Compound	Symmetry	Case	Theory	Remark	Result
cubic BN	-	interstitial Si atom (Si(i)), neutral, 1e20 defects/cm³	r2SCAN + T-matrix and Boltzmann transport	this method missed its lab check	lattice thermal conductivity reduction at 300 K 71 %; Δ(1/κ) at 300 K 3.0 m K/kW
zinc-blende ZnS	F-43m	Sn on Zn's site, net spin 0 μB at charge +2 and 1 μB at charge +1	hybrid DFT (HSE06)	from an extrapolated curve; such barriers missed their lab check, and real ones can be far lower	classical electron trapping barrier from configuration-coordinate potential energy curves, defect charge +2 before capture 0.45 eV
amorphous indium gallium zinc oxide with an atomic ratio of In:Ga:Zn = 2:1:1	-	Ga atom (with a share of the trapped electrons; neighbours O at 1.85, 1.87 and 1.96 Å; nearest metal In at 2.74 Å; 3.33 Å from the defect) at interstitial H (charge -1; as a hydroxyl; nearest metals In at 2.5 Å, In at 2.7 Å, Zn at 2.7 Å, In at 2.8 Å and Ga at 3.0 Å)	DFT (r2SCAN)	such values missed their lab check; a learned potential made the glass; metals trap two of the electrons, and in HSE06 such forms are almost never as stable as charge +1; includes a lasting rearrangement of the glass; the sign means little, as η is near 1	quadrupole interaction constant C_Q of the ⁷¹Ga nucleus -15.7 MHz; asymmetry parameter η of the electric field gradient tensor 0.96
amorphous Si3N4 with 4.3 NH2 and 4.3 NH per nm²	-	trichloro(cyclopentadienyl)hafnium adsorbed on a full inhibitor layer of acetic acid (bound by AcOH + NH2* → C2H3O2* + NH3; 4.3 per nm²), less one molecule per cell,, 1.16 nm² cell	transition-state theory on ωB97M-V//r2SCAN+rVV10	not checked against measurements; one patch of a glass that a learned potential made; the slab has a lower form; with estimated vibrations	Arrhenius activation energy for molecular desorption (250 °C) 1.71 eV; log10 of the molecular desorption rate constant in s⁻¹ at 150 °C -0.8; log10 of the molecular desorption rate constant in s⁻¹ at 250 °C 3.1; log10 of the molecular desorption rate constant in s⁻¹ at 350 °C 5.7
otherwise clean Si(001)-2×1 with one Ga atom occupying the closest equivalent top site that is not bonded to the site	-	reaction H* + H* → H2(g) (recombinative desorption) at neighbouring atoms of two dimers in one row (Si-H and Si-H), 2.36 nm² cell	HSE06-D3(BJ)//r2SCAN+rVV10	not checked against measurements; a bare dimer is flat rather than buckled in some state	net reaction energy to the desorbed, separated products 1.88 eV; energy of reaction to the adsorbed products (desorption not included) 2.11 eV
orthorhombic (Pca2_1) Hf0.5Zr0.5O2(001) ferroelectric capacitor with Mo(110) electrodes at zero bias	-	8 cation planes thick, ordered alloy, bcc Mo strained to fit the film, abrupt single-domain model, polarization counted from cubic fluorite, with 1/2 O added and 1/2 H added for each outermost cation at its top interface, polarized toward the top interface	LDA on r2SCAN+rVV10 geometries	not checked against measurements	change in electron barrier height at the top interface relative to the stoichiometric interface 0.10 eV
breaking of the silicon–silicon bond in Si(SiH3)2(OH)-SiH3 (a molecular model of silicon) by HF together with HCl in water	-	3 further explicit waters, etchant at 1 mol/L, its parts already together, associative path	ωB97M-V/SMD//B3LYP-D4	this method missed its lab check	Gibbs energy of activation at 25 °C taken as the largest increase from the reactants or any preceding minimum 117.0 kJ/mol; base-10 logarithm of the per-bond Eyring rate in s⁻¹ at 25 °C and a pre-associated etchant concentration of 1 mol L⁻¹ -7.7
the reaction CH2CHC* → CHCHC* + H* on Ir(111)	-	-	r2SCAN+rVV10//rev-vdW-DF2	not checked against measurements	energy of reaction with all species adsorbed separately 0.00 eV
hydroxylated (-111) surface of monoclinic ZrO2, with 4.5 bridging OH groups per nm²	-	reaction Hf(NMe2)4 → Hf(NMe2)3* + NMe2* (Hf(NMe2)4 = tetrakis(dimethylamido)hafnium), 1.33 nm² cell	r2SCAN+rVV10	this method missed its lab check on barriers	ETS − E(separated reactants) -1.68 eV
amorphous In-Zn-O with In:Zn = 1:2	-	O atom (bonded to 2 In and 2 Zn; 3.58 Å from the defect) at an O vacancy holding one H (charge +1; as H on metal; the missing O was bonded to 2 In and 2 Zn; nearest metals Zn at 1.9 Å, In at 2.1 Å, In at 2.3 Å, Zn at 2.9 Å and Zn at 3.5 Å)	LAK on r2SCAN geometries	such values missed their lab check; a learned potential made the glass	¹⁷O quadrupole coupling C_Q (eQV_zz/h) 2.35 MHz
Nb interstitial in a-Ru50Ta50	-	relaxed from the largest voids, mean over sites	PBEsol on r2SCAN geometries	not checked against measurements; a learned potential made the glass	incorporation energy with respect to bulk Nb 0.68 eV
the reaction Ti(CH3CH(CH3)O)4* → Ti(CH3CH(CH3)O)3* + CH3CH(CH3)O* on Al-terminated γ-TiAl(110)	-	-	rev-vdW-DF2	-	stretched Ti-O bond length in the TS geometry (bond breaking) 3.05 Å; TS imaginary mode frequency with a frozen slab (absolute value) 153 cm-1; net Bader charge of the adsorbate at the transition state -2.13 e; ΔZPE‡ (forward) -0.04 eV
clean Cu(111) surface	-	reaction Mo(NMe2)4 → Mo(NMe2)3* + NMe2* (Mo(NMe2)4 = tetrakis(dimethylamido)molybdenum), 0.88 nm² cell	r2SCAN+rVV10	crowded by its periodic images; the saddle may be that of another motion	Bader atomic charge of the Cu atom taking part in the reaction, at the transition state 0.23 e; Bader atomic charge of the Mo atom taking part in the reaction, at the transition state 1.64 e; Bader atomic charge of the N atom taking part in the reaction, at the transition state -1.10 e
amorphous indium gallium zinc oxide with an atomic ratio of In:Ga:Zn = 3:1:1	-	O atom (bonded to 1 In and 2 Ga; 3.74 Å from the defect) at interstitial H (charge -1; as H on metal; nearest metals In at 1.8 Å, Ga at 1.9 Å, In at 2.8 Å, In at 3.0 Å and In at 3.2 Å)	DFT (r2SCAN)	such values missed their lab check; a learned potential made the glass; usually not the lowest form at this charge	¹⁷O quadrupole coupling C_Q (eQV_zz/h) 5.10 MHz; asymmetry parameter η of the electric field gradient tensor 0.35
InGaZnO4 quenched into the amorphous state at 3 K ps⁻¹	-	O atom (neighbours Ga at 1.95 Å (which has 4 O), Ga at 2.00 Å (4 O), In at 2.07 Å (4 O), Zn at 2.11 Å (5 O); 2.44 Å from the defect) at an O vacancy (charge +2; the missing O was bonded to 2 In, 1 Ga and 1 Zn; nearest metals Zn at 2.0 Å, In at 2.4 Å, Ga at 2.6 Å, In at 2.8 Å and Zn at 3.2 Å)	HSE06 ΔSCF on r2SCAN geometries	not checked against measurements; a learned potential made the glass; without the cell's charged background, about 0.2 eV higher per unit of positive charge	O 1s core-level shift (CLS) from the mean O binding energy in the pristine film 1.16 eV
atomic O adsorbed on Ru(0001) precovered with 1.9 (Cp) per nm²	-	1.59 nm² cell	RPBE//rev-vdW-DF2	the same calculation in rev-vdW-DF2 missed its lab check on clean surfaces	formation energy (reference species: H2O(g), H2(g)) -0.06 eV